Calculated properties

## amorphous 38.7In2O3-22.6Ga2O3-38.7ZnO (mol%)
r²SCAN results
remark: a learned potential made the glass
εs: 15.3

## amorphous Ge27Sb20As13Se40
r2SCAN with HSE06's shift results
remark: a learned potential made the glass; this method failed a lab check: Tauc gap, between like materials
calculated Tauc gap: 0.812 eV

## amorphous 28.2Ga2O3-24.4In2O3-47.3SnO2 (mol%)
r2SCAN with HSE06's shift results
remark: a learned potential made the glass
refractive index at 633 nm: 2.033

## amorphous 40.5SiO2-15.7B2O3-15Al2O3-28.8TiO2 (mol%)
r²SCAN results
remark: a learned potential made the glass
εs: 6.47